First-principles data

1. B2H6 adsorbed on hydroxylated monoclinic HfO2(001), with 7.6 bridging OH per nm², coverage 0.95 per nm², reacted: 1 of its B on 1 O, 1 of its H on 1 Hf, rearranged, and in the adsorbate 1 B-H bond opened: r2SCAN+rVV10 (remark: not checked against measurements; other products may be lower) reactive adsorption energy from the gas (negative if exothermic) -1.09 eV